| compound | theory | remark | d(Mo–N) at the transition state for the bond being cleaved [Å] | rigid-slab imaginary frequency at the first-order saddle point, given as a positive number [cm⁻¹] | net Bader charge of the adsorbate at the transition state [e] | zero-point vibrational energy correction to the forward reaction barrier [eV] |
|---|---|---|---|---|---|---|
| reaction Mo((CH3)3CN)2(CH3NCH2)(N(CH3)2)* → Mo((CH3)3CN)2(N(CH3)2)* + CH3NCH2* on Mo/Si-terminated tetragonal MoSi2(110) | rev-vdW-DF2 | the barrier may be too low, as DFT didn't follow the whole path | 3.35 | 60 | -0.76 | -0.01 |